DFT results

SiGe (F-43m) at a substitutional Zn doping level of 7.3×10²⁰ cm⁻³ (Ge-site dopant fraction x = 3.12%) (neutral dopants arranged periodically in an ordered alloy, fixed undoped r2SCAN cell, without spin-orbit interaction) was studied in DFT-r2SCAN (remark: the same calculation in HSE06 missed its lab check), where its optical effective mass m*_opt (undoped host, rigid bands, same hole concentration) equals 0.347 m_0 and its ħω_p (unscreened, undoped host in the RBA, equal hole density) equals 2.41 eV.